DFT results

compound  symmetry  system  method  remark  result
YRuPO  P4/nmm, tetragonal  under biaxial strain of +1% in the (001) plane  HISS  -  mean density of states in a window of roughly ±0.2 eV centred on EF 0.229 states/eV per atom
copper gallium aluminum telluride (CuGa4AlTe8)  P-42m, tetragonal  uniaxial [001] strain of +1.5%  hybrid DFT (HSE06)  -  strong-absorption edge at α = 10 × 10⁴ cm⁻¹ 2.481 eV; reflectance at 589 nm 27.94 %; index of refraction at 589 nm 3.213; imaginary part of the refractive index at 589 nm 0.291; index of refraction at 193 nm 1.829; imaginary part of the refractive index at 193 nm 2.450
intermetallic FeCoPb  P6_3/mmc, hexagonal  -  TM  -  mean density of states in a window of roughly ±0.2 eV centred on EF 0.936 states/eV per atom; spin polarization around the Fermi energy -61.82 %; maximum atom-resolved spin moment 2.830 μ_B
MnCoZn2  I4/mmm  at 9 GPa  DFT-LDA  -  magnetic moment per atom 0.97 μ_B/atom
cesium manganese vanadium fluoride (CsMnVF6)  P312, trigonal  -  DFT (PBEsol)  -  volume per atom 18.4 Å3/atom
niobium molybdenum titanium oxide (NbMoTi2O8)  C222, orthorhombic  -  LAK  doubtful: it includes the strain energy of another functional's geometry  heat of formation -2.90 eV atom⁻¹
aluminum lead zirconium oxide (Al2PbZrO6)  R3, rhombohedral  -  BLYP  -  harmonic mean of the directional hole effective masses 1.467 m_e
GeClBr  C2/m, monoclinic  at 4 GPa  hybrid DFT (HSE06)  -  calculated Eg 2.93 eV